{"formula": "SiH4 bound to hydroxylated monoclinic HfO2(-111), areal OH densities: terminal 2.3/nm², bridging 2.3/nm²", "case": "not dissociated, surface concentration 0.76E14 cm-2", "xc": "HSE06-D3//r2SCAN+rVV10", "remark": "not checked against measurements", "adsorption energy, defined as E(adsorbate/surface) − E(surface) − E(free adsorbate) [eV]": -0.71}
{"formula": "clean Mo(110)", "case": "reaction [C8H17S]* + Mo(CO)6 → [C8H17S]Mo(CO)5* + CO at a full inhibitor layer of 1-octanethiol (bound by OctSH → C8H17S* + ½ H2; 5.9 per nm²), less one molecule per cell,, at a gas pressure of 10 Pa, in a 1.54 nm² simulation cell", "xc": "transition-state theory on optB88-vdW//r2SCAN+rVV10", "remark": "not checked against measurements; a structure isn't fully relaxed; from a constrained structure, not a true saddle; the final products' energy is unknown; the reference layer relaxed to a lower form; with estimated vibrations", "base-10 logarithm of the per-site net rate in s⁻¹ at 150 °C, assuming no competing reactions": -36.5, "base-10 logarithm of the per-site net rate in s⁻¹ at 250 °C, assuming no competing reactions": -30.2, "base-10 logarithm of the per-site net rate in s⁻¹ at 350 °C, assuming no competing reactions": -25.9}